Simulation summary

Compound & Space group & Case & measured & Method & Remark & Computed energy gap [eV] \\
\hline
Cu2FeAlO4 & P-3m1 & - & - & hybrid DFT (HSE06) & doubtful: the run may have ended in a false, metastable or unconverged electronic or spin state & 2.54 \\
AgLiMnAsTe4 & I-4 & - & - & AM05 & - & 0.00 \\
SbAlCl6 & C2/m & - & - & HSE06+D3 & - & 4.56 \\
Ba2PbS3 & P-3m1 & - & - & PBEsol+D3(BJ) & - & 1.98 \\
Mn3PtPdNi7 & Pmmm & at 6 GPa & - & WC & - & 0.00 \\
TiTaNbMo6 & P312 & - & - & DFT-LDA & - & 0.00 \\
HCl & Pnma & at a pressure of 6 GPa & - & DFT-LDA & - & 4.20 \\
Ba4PtAg & C2/m & - & - & hybrid DFT (HSE06) & - & 0.00 \\
Pb4GaTaO8 & Cmmm & at a pressure of 4 GPa & - & DFT (PBEsol) & - & 1.63 \\
CdHg2ZnTe4 & I-4 & - & - & sX-LDA & - & 0.74 \\
MgCd2Te3 & Cc & +1% axial strain along [010] at fixed cross-section & - & hybrid DFT (HSE06) & - & 2.03 \\
SrPd6Bi & Cmmm & - & - & DFT (r2SCAN) & - & 0.00 \\
InHF2 & P6_3/mmc & - & - & hybrid DFT (HSE06) & - & 3.36 \\
K4Cd4As2BiSb & I4mm & -3.6% biaxial strain in the (110) plane, other dimensions held & - & HSEsol & - & 0.52 \\
C14H12O8S4 & P-1 & at a pressure of 4.5 GPa & - & HSE06+D3(BJ) & - & 1.46 \\
Y4PtTe3 & Cmmm & - & - & DFT (r2SCAN) & - & 0.00 \\
Mg3Y4Ag & P4/mmm & ε_biax = -1% in the (110) plane & - & hybrid DFT (HSE06) & - & 0.00 \\
FrK2AgAu2Bi2 & C2/m & - & - & r²SCAN0 & - & 1.98 \\
Sn3S4Se2 & - & sheet, +1.5% biaxial strain in its plane & - & DFT (PBEsol) & - & 0.99 \\
Ti5Cd3 & Cmmm & in the Ti5In3 lattice & - & DFT (r2SCAN) & - & 0.00 \\
Bi2Te3 & R-3m & at a pressure of 2 GPa & Bi2Te3 (tetradymite-type, R-3m) at ambient pressure: band gap = 0.13 eV (300 K) & LAK & - & 0.00 \\
LaBi & P4/mmm & at a pressure of 1.5 GPa & LaBi (NaCl type, Fm-3m) at ambient pressure: band gap = 0 eV (a metal, no gap) & hybrid DFT (HSE06) & - & 0.00 \\
Zn4NiCuGa2 & P4/mmm & - & - & hybrid DFT (HSE06) & - & 0.00 \\
Pd3TiTeSe7 & Cm & in the Pt3TiTeSe7 lattice & - & mBEEF & - & 0.00 \\
AlBN2 & P-4m2 & under biaxial strain of +3% in the (110) plane, other dimensions fixed & - & WC & - & 2.42 \\
GaAl2P3 & Cc & uniaxially strained by +2% along [100] & - & hybrid DFT (HSE06) & - & 2.21 \\
Au2CoSn & F-43m & - & - & HSEsol & - & 0.00 \\
Co6N & P-31m & AFM, alternating (0001) planes & - & vdW-DF-C09 & - & 0.00 \\
Ga2Al2B3As7 & R3m & - & - & SCAN+rVV10 & - & 0.31 \\
cubic Laves phase HfW2 & - & - & - & rVV10+SOC & - & 0.00 \\
MnN2Se2 & P-3m1 & ε_biax = +3% in the (0001) plane & - & PBEsol+DMFT & - & 0.43 \\
FePd3 & Pmmn & spins up-down-up-down & FePd3 (Pm-3m): band gap = 0 eV (a metal, no gap) & SOGGA & - & 0.00 \\